r²SCAN+rVV10 gives a single Ru adatom on Cu(111) with Sb in a quarter of its top layer (remark: not checked against measurements; the adatom is metastable, as it's lower once it enters or rearranges the surface; the added element's arrangement is assumed) a hopping diffusion barrier in the easiest direction of 0.424 eV and a barrier for exchange with a surface atom of 0.834 eV.